scandium oxyiodide (space group C2/m, #12), (100) in-plane biaxial strain of -2%; rVV10; me* 1.59 m₀
beryllium peroxide (space group Pa-3, #205); PBEsol; me* 1.69 m₀
InAlMgGeO₆ (space group R3, #146); r²SCAN; me* 0.31 m₀
C6F4I2 (space group P21/c), +2% biaxial strain in the (001) plane, other dimensions held; rVV10; me* 0.64 m₀
In₂Zn₅S₈ (space group I-4m2, #119), +1.6% uniaxial deformation along [110]; r²SCAN; me* 0.20 m₀
CdPb₃Se₂Te₂ (space group R-3m, #166), (11-20) in-plane biaxial strain of -1.5%; r²SCAN; me* 0.16 m₀
C₆H₈O₄ (space group P1, #1), (010) in-plane biaxial strain of +2.4%; rVV10 (remark: doubtful); me* 2.94 m₀
C6H10F6N2Si (space group P2/c), at 8 GPa; r2SCAN+rVV10; me* 1.48 m₀